The neutral hydrogen interstitial in Ga9Co2Ba [P6/mmm, No. 191] (24 atoms per supercell) was studied in r2SCAN, where its largest shift of a host atom equals 0.238 Å. Within r2SCAN+D3(BJ), the neutral oxygen interstitial in RuI3 [P63/mcm, No. 193] (24 atoms per supercell) is found to have a largest shift of a host atom of 1.032 Å. Within r2SCAN, the neutral copper interstitial in ZnCdMg4Se6 [P2/m, No. 10] (48 atoms per supercell) is found to have a largest shift of a host atom of 0.505 Å. A neutral indium vacancy in ordered ZrPdAgIn0.5Al0.5 [P-4m2, No. 115] (32 atoms per supercell) was studied in r2SCAN, where its largest shift of a host atom equals 0.137 Å.